{"formula": "the gas-phase reaction RuCp(SiH3)(CO)2 → RuCp(SiH3)(CO) + CO", "xc": "a collision-limit estimate on PBE0-D3(BJ)", "remark": "not checked against measurements", "upper-bound log10 k(p→∞) at 200 °C, with k in s⁻¹": -4.2, "upper-bound log10 k(p→∞) at 300 °C, with k in s⁻¹": -0.3, "upper-bound log10 k(p→∞) at 400 °C, with k in s⁻¹": 2.5}
{"formula": "B31 nickel monosilicide", "case": "diffusion of the Ru_{Ni}-V_{Ni} complex, path: the lowest for long-range travel along one line", "xc": "RPBE", "remark": "not checked against measurements", "diffusion barrier [eV]": 2.72}
{"formula": "Lu3Ir", "sg": "Pnma", "case": "r2SCAN structure, axes c < a < b", "xc": "LAK", "resistivity–mean free path product for transport along a, constant-λ approximation [×10⁻¹⁶ Ω m²]": 32.2, "resistivity–mean free path product for transport along b, constant-λ approximation [×10⁻¹⁶ Ω m²]": 24.9, "ρ₀λ product along c (constant mean free path approximation) [×10⁻¹⁶ Ω m²]": 27.2, "ratio λ/⟨σ⟩ of mean free path to direction-averaged conductivity (constant λ) [×10⁻¹⁶ Ω m²]": 27.8}
{"formula": "scission of surface-bound Ni(C2H4)Cl into surface-bound NiCl and C2H4 on the Al/Ni termination of NiAl(110)", "xc": "harmonic transition-state theory on r2SCAN+rVV10//rev-vdW-DF2", "remark": "the same calculation in rev-vdW-DF2 missed its lab check on barriers; only an estimate, as no saddle converged", "log10(k1/s⁻¹), forward step, T = 200 °C": 2.9, "log10(k1/s⁻¹), forward step, T = 300 °C": 4.9, "log10(k1/s⁻¹), forward step, T = 400 °C": 6.3, "common logarithm of the rate constant of the back reaction in s⁻¹ per site, at 300 °C and unit coverages": 11.2}
{"formula": "interstitial O in a stack of amorphous SiO2 between Ru(0001) electrodes with 1.1 more O per nm²", "case": "1.1 Å from the electrode's outer plane at interface 2, 10.5×10¹³ per cm²", "xc": "GGA-PBEsol", "remark": "one site in one model", "Bader charge transfer from defect to electrode, in electrons gained by the electrode": -0.81, "qB(O), the net Bader charge [e]": -0.85}
{"formula": "4H-silicon carbide", "case": "vacancy–O defect pair (V_{C}–O_{C}), 4H polytype, charge 0, on the C site with 4 Si at 1.89 Å and the C site with 4 Si at 1.88 to 1.90 Å, atom: Si with 2 C at 2.16 to 2.17 Å and 3 Si at 2.30 to 2.42 Å, 1.0 Å from the defect", "xc": "r2SCAN ΔSCF", "remark": "such values missed their lab check; the frozen core may make Si's shifts 10 to 20% too large", "Si 2p core-level shift relative to the same site in the perfect crystal [eV]": -1.14, "Si 2p core-level binding energy shift relative to the average over Si sites in the perfect crystal [eV]": -1.12, "initial-state contribution to the Si 2p core-level shift relative to the same site in the perfect crystal [eV]": -0.55, "screening contribution to the Si 2p binding-energy shift with respect to the corresponding site in the pristine crystal [eV]": -0.59}
{"formula": "CaF2 (calcium fluoride)", "sg": "Fm-3m", "case": "In-for-Ca substitution", "xc": "r2SCAN with HSE06 band edges", "remark": "an unsure finite-size correction; the host's gap may be too narrow; this method missed its lab check", "charge-state transition level (1-/3-) referenced to the VBM [eV]": 9.14, "charge-state transition level (1-/3-) under the CBM [eV]": 0.31}
{"formula": "splitting of surface-bound SiHF2 into surface-bound SiHF and one fluorine adatom on the molybdenum/silicon-terminated (110) face of tetragonal MoSi2", "xc": "rev-vdW-DF2", "TS F···Si distance (bond cleavage) [angstrom]": 2.96, "magnitude of the TS imaginary frequency with the slab atoms held fixed [cm-1]": 28, "net atomic Bader charges summed over the adsorbate in the transition state [e]": -0.83, "ZPE(TS) − ZPE(reactant state) [eV]": -0.02}
{"formula": "Si-Ge bond oxidation in SiGe (modeled as a SiH(GeH3)(OH)-GeH3 cluster) by peracetic acid (PAA) in aqueous solution", "case": "3 further explicit waters, etchant at 1 mol/L, multistep oxidation", "xc": "PBE0-D3(BJ)/SMD//B3LYP-D4", "remark": "this method missed its lab check", "complexation free energy at 25 °C (reactant complex minus separated reactants) [kJ/mol]": 11.9, "Gibbs free energy at 25 °C of adduct intermediate Int1 referenced to the infinitely separated reactants [kJ/mol]": 70.7, "second-intermediate free energy referenced to the free reactants (adduct, 25 °C) [kJ/mol]": 38.8, "Gibbs energy of the third transition state relative to the separated reactants (Si-O forms, Ge-O forms, Si-Ge breaks and O-O breaks, 25 °C) [kJ/mol]": 67.7, "product-complex free energy at 25 °C, referenced to the free reactants [kJ/mol]": -423.0}
{"formula": "oxygen vacancy in amorphous InGaZnO4 (cooling rate 3 K/ps)", "case": "mean over samples", "xc": "DD-PBE0 + transition-state theory with r2SCAN prefactors", "remark": "a learned potential made the glass; not checked against measurements", "activation energy of the defect's diffusivity at charge +2, 100 to 400 °C [eV]": 1.62}
{"formula": "wurtzite GaN with Be on 16.7% of the cation sites and Ti on 16.7% of the cation sites", "case": "stress-free, one quasi-random Ga32Be8Ti8N48 cell, single domain", "xc": "r²SCAN", "remark": "the same calculation in r2SCAN+rVV10 missed its lab check", "d33 [pm/V]": 4.7, "d31 [pm/V]": -1.7, "d15 [pm/V]": -1.0, "effective piezoelectric coefficient d33,f of a clamped film along c [pm/V]": 3.51}
{"formula": "atomic H adsorbed on hydroxylated α-Al2O3(0001), with 5.1 terminal OH and 5.1 bridging OH per nm²", "case": "coverage 0.73 per nm²", "xc": "r2SCAN+rVV10", "total Bader charge summed over the adsorbate atoms, net of nuclear charge [e]": -0.06, "adsorption-induced vacuum level shift [eV]": -0.08, "adsorbate spin magnetic moment from Hirshfeld partitioning (absolute value) [μB]": 0.52}
{"formula": "wurtzite AlN co-doped with Mg (4.17% of cation sites) and V (2.08% of cation sites)", "case": "stress-free, one quasi-random Al45Mg2VN48 cell, lowest unconstrained path found for polarization reversal in 48 formula units", "xc": "LDA", "remark": "not checked against measurements", "barrier height for polarization switching [meV per formula unit]": 89.1}
{"formula": "the gas-phase reaction ReCl3 → ReCl2 + Cl", "xc": "PBE0-D3(BJ)", "remark": "a ground state's spin is unsure", "Re-Cl internuclear distance to the outgoing ligand in the undissociated reactant [angstrom]": 2.242, "summed Wiberg-Mayer bond order to the departing ligand": 0.95, "relaxed stretching force constant of the bond being broken [N/m]": 241, "q_Bader(leaving ligand) in the reactant [e]": -0.47, "ΔE_elec for dissociation into unrelaxed fragments [kJ/mol]": 355}
{"formula": "α-cristobalite SiO2(101) surface with a single-silanol density of 4.9 nm⁻²", "case": "reaction O-SiMe3* + Hf(NEtMe)4 → O-Hf(NEtMe)3* + SiMe3(NEtMe) (inhibitor's displacement; following O-H* + SiMe3(NMe2) → O-SiMe3* + HNMe2; the grafted Si is bonded to one O of the surface), 1.63 nm² cell", "xc": "ωB97M-V//r2SCAN+rVV10", "remark": "not checked against measurements; a higher saddle may lie on the way", "forward reaction barrier from the adsorbed state [eV]": 2.23, "saddle-point energy relative to the separated reactants [eV]": 1.06}
{"formula": "Sc at the hcp Ru Σ7 (21-30)[0001] symmetric tilt GB", "case": "one solute atom per 0.61 nm²", "xc": "RPBE", "remark": "the same calculation in r2SCAN missed its lab check", "segregation energy at the most stable site, relative to a substitutional site in bulk Ru (negative = favorable segregation) [eV]": -1.97}
{"formula": "Rb5Cd2Tl11", "sg": "Amm2", "case": "r2SCAN structure, axes a < c < b", "xc": "LAK + Boltzmann transport with a constant relaxation time", "remark": "the same calculation in r2SCAN missed its lab check on Hall coefficients for a constant mean free path; may not be converged; so anisotropic that a polycrystal's value can lie far from the mean", "ordinary low-field Hall coefficient RH for B ∥ a at 295 K (negative for electrons) [×10⁻¹⁰ m³/C]": 83.4, "ordinary RH (B ∥ b, B → 0, 295 K) [×10⁻¹⁰ m³/C]": 34.6, "ordinary weak-field Hall coefficient at 295 K with the field along the c axis (negative for electron-like carriers) [×10⁻¹⁰ m³/C]": 43.5, "orientationally averaged weak-field ordinary Hall coefficient at 295 K [×10⁻¹⁰ m³/C]": 53.8}
{"formula": "transition state of the gas-phase protolysis Pt(CH3)2(cod) + HI → Pt(CH3)(cod)I + CH4", "case": "singlet path; cod: 1,5-cyclooctadiene", "xc": "ωB97X-D3(BJ)", "imaginary frequency magnitude [cm-1]": 1092, "length of the additional Pt-H bond between the two reactants [angstrom]": 1.90, "Pt-H Mayer bond order (extra bond between the reactants)": 0.18, "net Hirshfeld charge on the first reactant moiety [e]": 0.31}
{"formula": "bare Al(111)", "case": "O atom (in C8H10O2Ru; bonded to C; one of 2 alike) of the adsorbed product of the step Ru(dmbd)(CO)3 → Ru(dmbd)(CO)2* + CO* (dmbd = 2,3-dimethylbutadiene), coverage 0.91 per nm²", "xc": "r2SCAN+rVV10", "remark": "the product may have lower forms", "internuclear distance of the oxygen-carbon bond [angstrom]": 1.16, "height z (z = 0 at the top heavy atom of the adsorbate-free surface) [angstrom]": 3.2}
{"formula": "ZrO2(-111) (monoclinic, clean surface)", "case": "intact adsorbed EtOH, coverage 0.75 per nm²", "xc": "r2SCAN on r2SCAN+rVV10 geometries", "adsorbate-induced vacuum level shift relative to the adsorbate-free surface [eV]": -0.45}
{"formula": "the reaction Al(CH3CH(CH2)CH3)3F* → Al(CH3CH(CH2)CH3)3* + F* on Al-terminated Al3Ti(110)", "xc": "r2SCAN+rVV10//rev-vdW-DF2", "remark": "this method puts whole depositions too far uphill", "ΔEr (each adsorbed species calculated separately) [eV]": 0.54}
{"formula": "W(NtBu)2(NMe2)2 adsorbed on β-Si3N4(0001) with 6.0 NH2 and 6.0 NH per nm²", "case": "coverage 0.67 per nm², intact", "xc": "r2SCAN+rVV10", "closest nonbonded contact between adsorbate W and surface H [angstrom]": 3.46}
{"formula": "Pca21-phase ZrO2 doped with 6.25% Gd and 3.12% Ce (cation-site basis) and containing 1.56% compensating O vacancies (O-site basis)", "case": "stress-free, one quasi-random Zr29Gd2CeO63 cell", "xc": "r²SCAN", "average low-frequency dielectric constant at constant strain": 27.1, "ε11^S (static, a = long axis)": 22.5, "strain-clamped static dielectric constant εbb": 28.4, "static dielectric constant along the polar c axis at fixed strain": 30.4}
{"formula": "a-Al2O3-coated MoS2 monolayer", "case": "O atom (bonded to 3 Al at 1.72 to 1.82 Å; 2.4 Å from the defect's centre; 2.6 Å into the amorphous Al2O3 from the interface) at an O dangling bond (backed by one Al) (charge -1; 1.3 Å into the amorphous Al2O3 from the interface) in a stack", "xc": "r2SCAN ΔSCF on HSE06+D3(BJ) geometries", "remark": "atoms' shifts narrowly missed their lab check; one small model of the interface", "ΔEB(O 1s) referenced to the average line position inside the a-Al2O3 layer without the defect [eV]": -0.11}